DFT results

- CsCl-type UAs: r²SCAN (remark: doubtful) longitudinal speed of sound in a polycrystal 3.646 km/s, transverse speed of sound in a polycrystal 1.821 km/s, elastic Debye temperature 216.7 K
- ordered Zn0.375Hg0.625S (Pm, #6): Stillinger-Weber (force field) bulk modulus 73 GPa